Relaxed structures from a DFT study of Mg on Si's site next to Ti on Si's site in Si3N4 (P63/m)

They can include metastable forms and reference structures, such as a clean host or a free molecule. Learned potentials proposed many of the starting structures, and made any amorphous part.

A periodic cell (MgN96Si70Ti), relaxed in HSE06:
168
Lattice="0 -13.1593 0 11.3963 -6.5797 0 -3.7988 6.5797 11.6104" pbc="T T T"
Si 5.388 -14.675 0.726
Si 10.012 -14.317 0.729
N 5.194 -12.957 0.732
N 1.364 -11.192 0.723
Si -0.217 -10.486 0.728
Si 7.378 -10.488 0.731
N -0.002 -8.776 0.744
N 7.6 -8.771 0.719
N 4.812 -8.749 0.717
Si 1.584 -8.089 0.714
Si 9.182 -8.087 0.736
Si 6.217 -7.738 0.716
N 1.382 -6.363 0.693
N 5.164 -4.61 0.693
Si 3.576 -3.907 0.71
N 1.01 -2.187 0.705
N 3.798 -2.195 0.724
Si 2.412 -1.163 0.722
N 8.617 -15.36 0.764
N 8.955 -11.204 0.775
N 8.984 -6.361 0.761
Si 1.349 -5.42 2.149
Si 5.962 -5.075 2.146
N 2.717 -4.373 2.133
N 10.375 -17.561 2.192
Si 7.798 -15.827 2.213
N 6.225 -15.12 2.184
N 2.377 -13.362 2.164
N 9.984 -13.377 2.19
Si 5.181 -12.009 2.182
Si 9.784 -11.653 2.198
Si 2.219 -11.638 2.159
N 3.804 -10.969 2.165
N 6.572 -10.986 2.189
Si 4.014 -9.253 2.165
N 2.434 -8.535 2.161
N 10.027 -8.511 2.186
N 6.191 -6.791 2.17
Si 8.971 -5.414 2.213
N -0.029 -4.383 2.162
Si 0.201 -2.669 2.165
N 7.567 -4.388 2.34
N 5.063 -4.575 3.491
Si 5.37 -14.689 3.623
Si 10.06 -14.307 3.636
N 5.213 -12.968 3.635
N 1.403 -11.173 3.609
N 8.956 -11.203 3.644
Si -0.169 -10.476 3.613
Si 7.382 -10.491 3.633
N 0.027 -8.77 3.632
N 4.823 -8.77 3.614
N 7.607 -8.78 3.604
Si 1.616 -8.085 3.619
Si 9.183 -8.099 3.641
Si 6.221 -7.753 3.627
N 1.403 -6.367 3.606
Si 3.509 -3.876 3.594
N 1.011 -2.163 3.611
N 3.776 -2.17 3.628
Si 2.4 -1.133 3.622
N 8.636 -15.347 3.67
N 8.996 -6.339 3.687
N 2.665 -4.326 5.037
Si 5.19 -12.02 5.085
Si 2.23 -11.622 5.063
N 3.819 -10.978 5.066
N 6.586 -11.005 5.084
Si 4.033 -9.263 5.076
N 2.455 -8.533 5.07
N 6.223 -6.873 5.093
N -1.324 -6.753 5.06
Si 1.344 -5.42 5.06
Si -1.595 -5.045 5.082
Ti 5.994 -4.993 5.073
N -0.02 -4.377 5.075
Si 0.223 -2.677 5.066
N -1.367 -2 5.063
N 6.215 -2.032 5.077
N 2.356 -0.182 5.068
N -0.922 2.182 5.084
Si 7.867 -15.678 5.159
Si 9.143 -5.458 5.158
N 7.837 -4.28 5.755
N 4.987 -4.518 6.387
N 8.622 -15.048 6.536
N 5.228 -12.977 6.535
N 8.971 -11.228 6.542
N 1.433 -11.146 6.522
Si 7.392 -10.517 6.537
Si -0.13 -10.445 6.533
N 4.831 -8.808 6.529
N 7.63 -8.825 6.509
N 0.042 -8.739 6.534
Si 9.208 -8.177 6.529
Si 1.644 -8.073 6.53
Si -1.277 -7.636 6.538
N 9.166 -6.451 6.529
N 1.418 -6.357 6.524
Si 3.46 -3.843 6.508
N 1 -2.154 6.525
N 3.747 -2.142 6.524
Si 5.351 -1.548 6.536
Si 2.379 -1.11 6.527
Si 6.235 -7.786 6.565
N 7.846 -4.279 7.309
Si 7.854 -2.547 7.908
Si -2.28 1.129 7.904
Si 5.192 -12.023 7.993
N 3.823 -10.977 7.999
N 6.588 -11.003 7.992
Si 4.04 -9.259 7.996
N 2.459 -8.533 7.988
N 6.247 -6.918 7.984
N -1.324 -6.753 8.014
Si 1.376 -5.415 7.991
Si -1.581 -5.044 7.999
Mg 5.983 -5.005 7.993
N 0 -4.377 7.979
N 2.728 -4.354 7.998
Si 0.218 -2.673 7.985
N -1.377 -2.007 7.995
N 6.214 -2.019 7.981
N 2.352 -0.178 7.978
Si 2.234 1.54 7.982
N -0.92 2.171 7.974
Si 7.385 -10.492 9.445
N 0.026 -8.769 9.438
Si 1.619 -8.084 9.438
Si -1.346 -7.733 9.434
Si 6.221 -7.746 9.425
N 1.414 -6.366 9.443
N -2.437 -4.628 9.437
N 1.004 -2.155 9.432
N 3.764 -2.159 9.418
Si -2.222 -1.517 9.422
Si 5.365 -1.547 9.445
Si 2.398 -1.132 9.426
N -2.399 0.242 9.377
N 5.212 0.189 9.443
N 1.411 1.994 9.434
Si -0.168 2.679 9.441
N -2.767 4.382 9.397
N 4.828 -8.794 9.466
N 7.61 -8.793 9.484
Si 3.557 -3.883 9.472
N 5.089 -4.496 9.615
N 7.576 -4.385 10.78
Si -2.431 1.168 10.849
Si 5.181 -12.018 10.898
N 3.804 -10.977 10.938
N 6.579 -11.002 10.896
Si 4.016 -9.263 10.908
N 2.438 -8.544 10.896
N -1.421 -6.796 10.884
N 6.181 -6.795 10.899
Si 1.357 -5.413 10.897
Si -1.607 -5.069 10.883
Si 5.949 -5.063 10.901
N -0.03 -4.383 10.88
N 2.705 -4.354 10.921
Si 0.203 -2.667 10.879
Si 7.791 -2.672 10.862
N -1.371 -1.934 10.875
N 6.233 -1.931 10.895
N 2.382 -0.2 10.882
Si 2.218 1.516 10.879
N -1.018 2.176 10.861

A periodic cell (MgN96Si70Ti, charge -1, net moment 1 μB), relaxed in HSE06:
168
Lattice="0 -13.1593 0 11.3963 -6.5797 0 -3.7988 6.5797 11.6104" pbc="T T T"
N 8.62 -15.341 0.737
Si 5.386 -14.687 0.737
N 5.204 -12.961 0.743
N 1.37 -11.196 0.724
Si -0.213 -10.485 0.719
N 0.001 -8.767 0.662
N 4.819 -8.761 0.724
N 7.584 -8.752 0.725
Si 1.594 -8.081 0.715
Si 9.182 -8.098 0.734
Si 6.207 -7.725 0.703
N 1.434 -6.363 0.725
N 9.005 -6.377 0.732
N 5.158 -4.613 0.701
Si 3.577 -3.912 0.712
N 3.796 -2.201 0.746
N 1.013 -2.144 0.74
Si 2.431 -1.157 0.746
Si 9.999 -14.269 0.757
N 8.959 -11.097 0.835
Si 7.368 -10.463 0.763
N 6.184 -6.782 2.142
Si 6.001 -5.058 2.139
N 10.376 -17.56 2.171
Si 7.813 -15.83 2.179
N 6.225 -15.129 2.189
N 2.396 -13.36 2.188
N 9.976 -13.366 2.248
Si 5.17 -12.007 2.189
Si 2.203 -11.64 2.176
Si 9.795 -11.643 2.226
N 3.79 -10.969 2.168
N 6.558 -10.974 2.208
Si 4.002 -9.257 2.167
N 2.418 -8.551 2.166
N 10.022 -8.538 2.185
Si 1.373 -5.423 2.174
Si 8.97 -5.423 2.175
N -0.006 -4.386 2.197
N 2.763 -4.393 2.162
N 7.592 -4.387 2.181
Si 0.205 -2.671 2.179
N 8.613 -15.343 3.645
Si 5.389 -14.679 3.634
N 5.206 -12.954 3.638
N 1.368 -11.185 3.621
Si -0.217 -10.484 3.623
Si 7.381 -10.485 3.65
N -0.003 -8.774 3.615
N 4.811 -8.76 3.608
N 7.595 -8.772 3.633
Si 1.587 -8.099 3.619
Si 9.185 -8.094 3.63
Si 6.208 -7.736 3.583
N 1.408 -6.377 3.623
N 9.009 -6.371 3.627
N 5.154 -4.612 3.563
Si 3.577 -3.902 3.609
N 1.011 -2.166 3.629
N 3.796 -2.188 3.635
Si 2.416 -1.151 3.634
Si 10.008 -14.318 3.66
N 8.959 -11.19 3.674
N 6.182 -6.789 5.001
Si 5.989 -5.063 5.011
N 2.72 -4.368 5.044
Si 5.181 -12.008 5.089
Si 2.214 -11.629 5.066
N 3.804 -10.968 5.057
N 6.58 -10.982 5.103
Si 4.013 -9.251 5.072
N 2.425 -8.552 5.064
N -1.391 -6.781 5.101
Si 1.361 -5.427 5.07
Si 8.972 -5.421 5.078
Si -1.598 -5.064 5.105
N -0.016 -4.388 5.089
N 7.589 -4.39 5.075
Si 0.208 -2.678 5.074
Si 7.802 -2.674 5.09
N -1.377 -1.971 5.08
N 6.225 -1.958 5.082
N 2.376 -0.193 5.074
N -1.022 2.181 5.074
N 5.104 -4.488 6.331
N 8.612 -15.286 6.527
N 5.216 -12.964 6.535
N 1.383 -11.182 6.51
Si -0.196 -10.489 6.52
N 0.005 -8.777 6.51
N 4.817 -8.765 6.514
Si 1.595 -8.101 6.521
Si 9.199 -8.086 6.532
Si -1.36 -7.734 6.536
Si 6.203 -7.715 6.476
N 1.423 -6.373 6.524
N 9.043 -6.368 6.524
Si 3.539 -3.862 6.483
N 1.023 -2.181 6.521
N 3.771 -2.156 6.534
Si 5.378 -1.531 6.531
Si 2.4 -1.129 6.527
N 8.977 -11.197 6.561
Si 7.393 -10.492 6.552
N 7.607 -8.772 6.583
N 6.229 -6.663 7.756
N 3.793 -10.989 7.935
Si 5.166 -12.011 7.982
N 6.591 -11.015 7.99
Si 4.007 -9.26 7.996
N 2.408 -8.562 7.961
N -1.353 -6.796 7.985
Si 1.412 -5.435 7.985
Si -1.56 -5.086 7.99
Ti 5.964 -4.929 7.958
N 0.023 -4.397 7.985
N 2.809 -4.401 7.984
N 7.745 -4.304 7.994
Si 0.234 -2.688 7.973
Si 7.846 -2.619 7.994
N -1.333 -1.955 7.969
N 6.208 -2.01 7.988
N 2.351 -0.195 7.976
Si -2.379 1.165 7.977
Si 2.207 1.529 7.968
N -0.952 2.15 7.976
Si 7.416 -10.588 9.439
N 7.747 -8.883 9.435
N 0.016 -8.774 9.437
N 4.715 -8.843 9.433
Si 1.616 -8.11 9.436
Si -1.344 -7.723 9.449
N 1.436 -6.378 9.442
N -2.411 -4.716 9.44
N 1.024 -2.189 9.428
N 3.777 -2.17 9.434
Si -2.115 -1.494 9.433
Si 5.375 -1.527 9.442
Si 2.403 -1.14 9.422
N -2.378 0.209 9.431
N 5.202 0.2 9.431
N 1.391 1.983 9.426
Si -0.193 2.673 9.431
N -2.781 4.488 9.449
Mg 6.191 -7.603 9.45
Si 3.561 -3.884 9.488
N 5.113 -4.545 9.626
Si 5.167 -12.014 10.889
N 3.794 -10.991 10.924
N 6.592 -11.019 10.887
Si 4.006 -9.261 10.872
N 2.406 -8.566 10.908
N -1.359 -6.794 10.911
Si 1.376 -5.436 10.901
Si -1.579 -5.086 10.9
N -0.004 -4.397 10.885
N 2.728 -4.369 10.932
N 7.607 -4.325 10.904
Si 0.232 -2.692 10.885
Si 7.814 -2.628 10.89
N -1.334 -1.953 10.894
N 6.223 -1.941 10.893
N 2.362 -0.202 10.868
Si -2.452 1.173 10.884
Si 2.21 1.523 10.875
N -1.026 2.18 10.868
Si 6.003 -5.005 11.008
N 6.261 -6.635 11.112

A periodic cell (MgN96Si70Ti, charge -2), relaxed in HSE06:
168
Lattice="0 -13.1593 0 11.3963 -6.5797 0 -3.7988 6.5797 11.6104" pbc="T T T"
N 8.619 -15.338 0.741
Si 5.386 -14.687 0.737
N 5.202 -12.961 0.742
N 1.366 -11.194 0.725
Si -0.219 -10.469 0.717
N 4.828 -8.768 0.725
N 7.587 -8.753 0.716
Si 1.588 -8.091 0.713
Si 9.183 -8.095 0.731
Si 6.208 -7.727 0.699
N 1.432 -6.364 0.726
N 9.001 -6.376 0.732
N 5.159 -4.611 0.699
Si 3.575 -3.913 0.709
N 3.796 -2.202 0.749
N 1.015 -2.147 0.738
Si 2.431 -1.156 0.744
Si 10.012 -14.273 0.768
N 8.961 -11.095 0.836
Si 7.369 -10.464 0.761
N 0 -8.763 0.76
N 6.18 -6.78 2.137
Si 6.001 -5.057 2.137
N 10.375 -17.565 2.176
Si 7.815 -15.83 2.178
N 6.225 -15.129 2.189
N 2.395 -13.358 2.188
Si 5.169 -12.006 2.188
Si 2.199 -11.636 2.172
Si 9.793 -11.641 2.23
N 3.789 -10.969 2.17
N 6.56 -10.979 2.206
Si 4.004 -9.256 2.167
N 2.425 -8.547 2.172
N 10.026 -8.534 2.181
Si 1.371 -5.426 2.17
Si 8.972 -5.424 2.175
N -0.007 -4.385 2.199
N 2.763 -4.395 2.162
N 7.591 -4.387 2.182
Si 0.206 -2.671 2.177
N 9.969 -13.36 2.258
N 8.614 -15.343 3.647
Si 5.389 -14.679 3.634
N 5.203 -12.956 3.637
N 1.367 -11.184 3.621
Si -0.22 -10.483 3.625
N -0.003 -8.773 3.645
N 4.816 -8.764 3.609
N 7.595 -8.771 3.602
Si 1.587 -8.102 3.62
Si 9.186 -8.095 3.629
Si 6.211 -7.736 3.578
N 1.407 -6.377 3.623
N 9.004 -6.372 3.628
N 5.154 -4.608 3.561
Si 3.576 -3.903 3.607
N 1.016 -2.168 3.626
N 3.796 -2.188 3.635
Si 2.416 -1.15 3.632
Si 10.01 -14.315 3.666
N 8.96 -11.182 3.677
Si 7.379 -10.483 3.65
N 6.175 -6.785 4.993
Si 5.987 -5.063 5.009
N 2.722 -4.371 5.043
Si 5.182 -12.008 5.09
Si 2.213 -11.628 5.065
N 3.803 -10.969 5.056
N 6.58 -10.988 5.099
Si 4.016 -9.251 5.073
N 2.427 -8.551 5.066
N -1.394 -6.778 5.106
Si 1.359 -5.427 5.07
Si 8.97 -5.425 5.082
Si -1.601 -5.059 5.112
N -0.015 -4.387 5.087
N 7.588 -4.389 5.073
Si 0.21 -2.676 5.074
Si 7.803 -2.675 5.091
N -1.367 -1.964 5.073
N 6.226 -1.957 5.083
N 2.376 -0.193 5.073
N -1.023 2.178 5.077
N 5.105 -4.489 6.331
N 8.613 -15.288 6.528
N 5.211 -12.963 6.534
N 1.383 -11.182 6.51
Si -0.198 -10.49 6.523
N 0.005 -8.778 6.518
N 4.818 -8.763 6.512
N 7.608 -8.771 6.484
Si 1.595 -8.101 6.522
Si 9.195 -8.095 6.533
Si -1.36 -7.732 6.541
Si 6.217 -7.723 6.465
N 1.423 -6.372 6.524
N 9.039 -6.37 6.524
Si 3.541 -3.863 6.484
N 1.033 -2.189 6.517
N 3.774 -2.157 6.532
Si 5.38 -1.527 6.532
Si 2.401 -1.131 6.526
N 8.975 -11.193 6.562
Si 7.388 -10.478 6.555
N 6.224 -6.676 7.752
N 3.796 -10.986 7.936
Si 5.181 -12.002 7.983
N 6.59 -11.01 7.988
Si 4.014 -9.255 7.999
N 2.409 -8.562 7.962
N -1.352 -6.795 7.986
Si 1.407 -5.431 7.985
Si -1.571 -5.079 7.999
Ti 5.963 -4.948 7.96
N 0.02 -4.394 7.983
N 2.812 -4.405 7.984
N 7.743 -4.311 7.991
Si 0.225 -2.679 7.972
Si 7.846 -2.626 7.995
N 6.211 -2.005 7.988
N -1.321 -1.938 7.962
N 2.351 -0.195 7.975
Si -2.38 1.15 7.985
Si 2.212 1.531 7.967
N -0.955 2.149 7.977
Si 7.424 -10.496 9.437
N 7.759 -8.888 9.424
N 0.015 -8.774 9.44
N 4.71 -8.821 9.434
Si 1.617 -8.109 9.437
Si -1.345 -7.72 9.45
N 1.434 -6.377 9.442
N -2.421 -4.727 9.441
N 1.031 -2.196 9.428
N 3.779 -2.17 9.431
Si -2.185 -1.543 9.431
Si 5.377 -1.52 9.441
Si 2.402 -1.143 9.42
N -2.38 0.201 9.432
N 5.2 0.202 9.432
N 1.392 1.983 9.425
Si -0.194 2.671 9.431
N -2.779 4.482 9.449
Mg 6.264 -7.646 9.452
Si 3.564 -3.885 9.488
N 5.115 -4.545 9.628
Si 5.183 -12.003 10.887
N 3.797 -10.988 10.923
N 6.592 -11.01 10.888
Si 4.013 -9.255 10.871
N 2.406 -8.566 10.91
N -1.358 -6.793 10.913
Si 1.37 -5.432 10.9
Si -1.59 -5.079 10.893
N -0.007 -4.394 10.887
N 2.731 -4.373 10.931
N 7.607 -4.331 10.906
Si 0.221 -2.682 10.885
Si 7.814 -2.636 10.889
N -1.325 -1.939 10.899
N 6.227 -1.939 10.891
N 2.361 -0.202 10.866
Si -2.452 1.158 10.877
Si 2.216 1.525 10.872
N -1.027 2.179 10.868
Si 6.003 -5.018 11.008
N 6.252 -6.645 11.116

A periodic cell (MgN96Si70Ti), relaxed in DD-r2SCAN (24.8% exact exchange):
168
Lattice="0 -13.1054 0 11.3496 -6.5527 0 -3.7832 6.5527 11.5686" pbc="T T T"
Si 5.357 -14.618 0.723
Si 9.963 -14.266 0.727
N 5.165 -12.907 0.729
N 1.353 -11.153 0.72
Si 7.343 -10.452 0.728
Si -0.22 -10.45 0.725
N -0.009 -8.746 0.741
N 4.783 -8.72 0.714
N 7.562 -8.741 0.717
Si 1.569 -8.059 0.711
Si 9.136 -8.057 0.732
Si 6.183 -7.714 0.713
N 1.369 -6.34 0.691
N 5.138 -4.598 0.69
Si 3.556 -3.897 0.707
N 0.997 -2.185 0.702
N 3.775 -2.191 0.721
Si 2.393 -1.166 0.719
N 8.572 -15.305 0.761
N 8.913 -11.165 0.772
N 8.94 -6.338 0.758
Si 1.338 -5.401 2.141
Si 5.931 -5.062 2.138
N 2.701 -4.359 2.125
N 10.327 -17.493 2.184
Si 7.756 -15.767 2.205
N 6.19 -15.063 2.176
N 2.36 -13.315 2.156
N 9.936 -13.33 2.182
Si 5.154 -11.964 2.174
Si 2.203 -11.598 2.151
Si 9.738 -11.613 2.189
N 3.781 -10.93 2.157
N 6.54 -10.945 2.181
Si 3.987 -9.221 2.157
N 2.415 -8.504 2.154
N 9.976 -8.482 2.177
N 6.159 -6.771 2.161
Si 8.929 -5.396 2.205
N -0.036 -4.371 2.154
Si 0.19 -2.664 2.157
N 7.529 -4.376 2.33
N 5.035 -4.563 3.477
Si 5.339 -14.632 3.609
Si 10.01 -14.256 3.623
N 5.185 -12.918 3.622
N 8.915 -11.164 3.63
N 1.392 -11.133 3.596
Si 7.347 -10.455 3.619
Si -0.172 -10.439 3.599
N 7.569 -8.751 3.59
N 0.02 -8.74 3.619
N 4.794 -8.741 3.601
Si 1.602 -8.055 3.606
Si 9.136 -8.07 3.627
Si 6.187 -7.729 3.612
N 1.391 -6.344 3.593
Si 3.489 -3.865 3.58
N 0.997 -2.161 3.598
N 3.752 -2.166 3.614
Si 2.38 -1.136 3.608
N 8.591 -15.29 3.657
N 8.952 -6.317 3.674
Si 2.215 -11.582 5.045
N 3.796 -10.938 5.048
N -1.326 -6.734 5.042
Si 1.334 -5.401 5.042
N 2.65 -4.313 5.019
Si 0.21 -2.67 5.047
N -1.372 -1.997 5.044
N 2.339 -0.189 5.049
Si 7.824 -15.618 5.139
Si 5.163 -11.974 5.067
N 6.554 -10.965 5.065
Si 4.007 -9.23 5.058
N 2.436 -8.503 5.052
N 6.192 -6.854 5.073
Si 9.102 -5.44 5.139
Si -1.594 -5.033 5.063
Ti 5.962 -4.979 5.055
N -0.027 -4.364 5.057
N 6.179 -2.03 5.058
N -0.923 2.169 5.066
N 7.8 -4.267 5.728
N 4.963 -4.507 6.37
N 8.577 -14.994 6.512
N 5.199 -12.927 6.511
N 8.929 -11.19 6.518
N 1.422 -11.106 6.499
Si 7.358 -10.481 6.513
Si -0.134 -10.407 6.509
N 4.802 -8.778 6.505
N 7.592 -8.795 6.486
N 0.035 -8.708 6.51
Si 9.162 -8.147 6.506
Si 1.629 -8.043 6.507
Si 6.202 -7.761 6.541
Si -1.282 -7.613 6.514
N 9.121 -6.428 6.505
N 1.406 -6.334 6.501
Si 3.443 -3.834 6.485
N 0.986 -2.152 6.501
N 3.723 -2.139 6.5
Si 5.319 -1.545 6.512
Si 2.36 -1.113 6.503
N 7.807 -4.267 7.289
Si 7.811 -2.541 7.88
N 2.336 -0.185 7.949
Si -2.275 1.119 7.876
N -0.922 2.158 7.945
Si 5.166 -11.977 7.964
N 6.556 -10.963 7.962
N 3.8 -10.937 7.969
Si 4.014 -9.226 7.967
N 2.44 -8.502 7.959
N 6.216 -6.899 7.955
N -1.326 -6.734 7.985
Si 1.365 -5.396 7.961
Si -1.581 -5.032 7.97
Mg 5.953 -4.994 7.966
N -0.008 -4.365 7.95
N 2.711 -4.339 7.968
Si 0.206 -2.667 7.956
N -1.381 -2.003 7.966
N 6.179 -2.014 7.952
Si 2.218 1.525 7.953
N -2.396 0.237 9.343
Si 7.35 -10.455 9.411
N 4.799 -8.764 9.432
N 7.572 -8.763 9.449
N 0.019 -8.739 9.404
Si 1.604 -8.054 9.404
Si -1.349 -7.709 9.399
Si 6.187 -7.722 9.392
N 1.401 -6.343 9.409
N -2.432 -4.616 9.403
Si 3.538 -3.873 9.437
N 0.99 -2.154 9.398
N 3.742 -2.156 9.385
Si -2.222 -1.515 9.388
Si 5.334 -1.542 9.41
Si 2.379 -1.135 9.391
N 5.183 0.186 9.409
N 1.399 1.979 9.4
Si -0.172 2.663 9.406
N -2.765 4.358 9.363
N 5.061 -4.488 9.581
N 7.538 -4.373 10.742
N -1.422 -6.776 10.844
Si -1.607 -5.056 10.844
N -0.037 -4.371 10.841
Si 0.192 -2.661 10.839
Si 7.749 -2.666 10.822
N -1.375 -1.931 10.836
N 2.365 -0.207 10.842
Si -2.427 1.159 10.81
Si 2.203 1.502 10.84
N -1.019 2.162 10.821
Si 5.154 -11.972 10.859
N 6.547 -10.961 10.856
N 3.781 -10.938 10.897
Si 3.99 -9.23 10.868
N 2.419 -8.514 10.857
N 6.15 -6.775 10.861
Si 1.346 -5.394 10.857
Si 5.918 -5.051 10.861
N 2.689 -4.341 10.881
N 6.198 -1.928 10.855

A periodic cell (MgN96Si70Ti, charge -1, net moment 1 μB), relaxed in DD-r2SCAN (24.8% exact exchange):
168
Lattice="0 -13.1054 0 11.3496 -6.5527 0 -3.7832 6.5527 11.5686" pbc="T T T"
N 8.582 -15.28 0.735
Si 5.363 -14.624 0.734
N 5.181 -12.905 0.739
N 1.365 -11.151 0.721
Si -0.21 -10.441 0.718
N 0 -8.731 0.663
N 4.796 -8.726 0.72
N 7.552 -8.716 0.721
Si 9.142 -8.062 0.731
Si 1.583 -8.046 0.713
Si 6.179 -7.696 0.7
N 1.427 -6.334 0.722
N 8.967 -6.348 0.729
N 5.138 -4.595 0.699
Si 3.565 -3.895 0.709
N 3.78 -2.191 0.743
N 1.006 -2.137 0.736
Si 2.418 -1.154 0.743
Si 9.957 -14.214 0.755
N 8.924 -11.054 0.831
Si 7.34 -10.421 0.759
N 6.158 -6.756 2.134
Si 5.977 -5.04 2.132
N 10.334 -17.487 2.164
Si 7.777 -15.765 2.171
N 6.196 -15.065 2.18
N 2.385 -13.307 2.18
N 9.934 -13.313 2.239
Si 5.15 -11.955 2.18
Si 2.194 -11.595 2.168
Si 9.755 -11.598 2.218
N 3.773 -10.924 2.16
N 6.532 -10.928 2.199
Si 3.982 -9.218 2.159
N 2.405 -8.514 2.158
N 9.978 -8.502 2.176
Si 1.368 -5.398 2.166
Si 8.935 -5.398 2.167
N -0.007 -4.368 2.188
N 2.753 -4.373 2.154
N 7.56 -4.369 2.173
Si 0.2 -2.659 2.171
N 8.575 -15.281 3.631
Si 5.365 -14.616 3.62
Si 9.965 -14.261 3.646
N 5.184 -12.899 3.624
N 1.363 -11.14 3.608
Si -0.214 -10.441 3.61
Si 7.353 -10.443 3.636
N -0.003 -8.737 3.604
N 4.789 -8.726 3.595
N 7.563 -8.736 3.617
Si 1.579 -8.063 3.606
Si 9.145 -8.058 3.616
Si 6.181 -7.707 3.57
N 1.401 -6.348 3.609
N 8.971 -6.342 3.614
N 5.134 -4.594 3.55
Si 3.564 -3.887 3.595
N 1.004 -2.158 3.615
N 3.779 -2.179 3.622
Si 2.403 -1.148 3.62
N 8.923 -11.144 3.66
Si 2.205 -11.584 5.048
N 3.788 -10.923 5.039
N 2.412 -8.516 5.046
N 6.156 -6.764 4.983
Si 5.965 -5.044 4.992
N 2.71 -4.348 5.025
Si 5.16 -11.956 5.07
N 6.554 -10.936 5.084
Si 3.993 -9.213 5.053
N -1.386 -6.755 5.082
Si 1.356 -5.402 5.051
Si 8.937 -5.397 5.06
Si -1.591 -5.046 5.086
N -0.016 -4.369 5.07
N 7.557 -4.371 5.057
Si 0.203 -2.666 5.056
Si 7.766 -2.662 5.071
N -1.374 -1.961 5.061
N 6.196 -1.949 5.064
N 2.366 -0.194 5.056
N -1.017 2.174 5.056
N 5.083 -4.471 6.306
N 8.574 -15.223 6.503
N 5.194 -12.908 6.511
N 8.941 -11.153 6.536
N 1.379 -11.137 6.486
Si -0.193 -10.445 6.496
Si 7.365 -10.448 6.526
N 0.005 -8.74 6.488
N 4.795 -8.73 6.49
Si 1.587 -8.065 6.497
Si 9.158 -8.05 6.507
Si -1.356 -7.703 6.512
Si 6.177 -7.686 6.453
N 1.416 -6.343 6.5
N 9.006 -6.34 6.501
Si 3.527 -3.846 6.459
N 1.015 -2.172 6.497
N 3.755 -2.146 6.509
Si 5.354 -1.521 6.507
Si 2.387 -1.126 6.503
N 7.575 -8.736 6.556
N 6.206 -6.642 7.73
N 3.777 -10.943 7.906
N 2.396 -8.525 7.933
Ti 5.94 -4.911 7.929
Si 0.229 -2.676 7.944
N -1.333 -1.946 7.94
N 2.341 -0.196 7.947
Si -2.367 1.162 7.947
Si 2.198 1.521 7.939
N -0.947 2.143 7.947
Si 5.146 -11.96 7.952
N 6.565 -10.967 7.96
Si 3.988 -9.221 7.966
N -1.349 -6.77 7.956
Si 1.407 -5.41 7.956
Si -1.554 -5.067 7.96
N 0.021 -4.378 7.956
N 2.798 -4.381 7.955
N 7.714 -4.285 7.965
Si 7.811 -2.606 7.965
N 6.178 -2.002 7.959
Si 7.385 -10.551 9.404
N 4.692 -8.81 9.399
N 7.714 -8.846 9.4
N 0.015 -8.737 9.403
Si 1.608 -8.074 9.402
Si -1.341 -7.693 9.415
Mg 6.157 -7.572 9.418
N 1.429 -6.349 9.407
N -2.4 -4.696 9.406
N 1.016 -2.18 9.394
N 3.76 -2.16 9.4
Si -2.104 -1.481 9.398
Si 5.351 -1.517 9.407
Si 2.39 -1.137 9.388
N -2.367 0.212 9.398
N 5.181 0.202 9.397
N 1.387 1.974 9.392
Si -0.19 2.663 9.396
N -2.772 4.469 9.415
Si 3.547 -3.867 9.453
N 5.092 -4.526 9.593
Si 5.147 -11.962 10.85
N 6.566 -10.971 10.848
Si 3.987 -9.222 10.834
N -0.005 -4.378 10.845
Si 0.226 -2.679 10.846
N 2.352 -0.203 10.829
Si -2.439 1.172 10.845
Si 2.201 1.514 10.835
N -1.019 2.173 10.829
N 3.777 -10.946 10.883
N 2.394 -8.529 10.869
N -1.355 -6.768 10.871
Si 1.371 -5.411 10.861
Si -1.572 -5.067 10.86
N 2.718 -4.349 10.892
N 7.575 -4.307 10.865
Si 7.778 -2.617 10.85
N -1.334 -1.945 10.854
N 6.194 -1.932 10.853
Si 5.98 -4.988 10.968
N 6.233 -6.611 11.072
